Calculated properties

## ZrTi3O8 [P-4m2]
PBE results
remark: doubtful
harmonic mean of the directional hole effective masses: 2.634 m_0

## Ba2H3NO6 [P-62m]
r2SCAN results
harmonic mean of the directional hole effective masses: 1.405 m_0